InGa3Al2As6 in C2
functional: GGA-PBE
a-axis lattice constant: 13.00 angstrom
unit cell dimension b: 5.818 angstrom
c: 8.242 angstrom
volumetric mass density: 4.644 g/cc
mean nearest-neighbor separation: 2.501 angstrom
conventional-cell β: 108.3 °